First-principles data

Calculations on a Cl atom (bonded to 3 Mo of the surface; one of 4 alike) of reacted Si2Cl6 (split into 2 × ClSi (on Mo) and 4 × Cl (on Mo)) on Mo(110) (clean surface) (coverage 0.89 per nm²) with r²SCAN+rVV10 (remark: other products may be lower) yield a shortest Cl–Mo_surf bond distance of 2.42 Å, a max. Cl-Mo bond length (adsorbate-substrate) of 2.62 Å and a height h above the top non-H atom of the adsorbate-free slab of 2.0 Å.